Simulation summary

Task: estimate the B3LYP-D4/C-PCM with no outer waters result for [Al(C$_6$H$_5$O$_7$)(H$_2$O)$_3$](aq) (octahedral, singlet, ligand bound by 1 alcohol O and 2 carboxyl O, protonated at carboxyl O; ligand, in any protonation state: citrate).
Answer: bond length from Al to the ligand's alcohol O 1.819 Å, min. Al–O bond length (ligand carboxyl O) 1.873 Å, longest bonded Al–O(carboxy) distance 1.890 Å, shortest Al–OH2 bond length 1.932 Å and longest Al–O(aqua) distance 1.963 Å

Q: What does B3LYP-D4/C-PCM with no outer waters give for aqueous [Al(C4H4O6)(H2O)4]⁺ (octahedral, singlet, ligand bound by 1 alcohol O and 1 carboxyl O, protonated at alcohol O and carboxyl O; ligand, in any protonation state: L-tartrate)?
A: The bond length from Al to the ligand's alcohol O is 1.815 Å, the aluminum–carboxyl oxygen bond length is 1.874 Å, the shortest Al–OH2 bond length is 1.925 Å and the longest Al–O(aqua) distance is 1.953 Å.